Calculated properties

crystal & space group & functional & density of states within about 0.2 eV of the Fermi level [states/eV per atom] & largest spin moment on one atom [μB] & largest orbital moment on one atom, in size [μB] \\
\hline
CaMn₂P₂ & #164 & PBEsol+U+SOC & 0.668 & 1.704 & 0.009 \\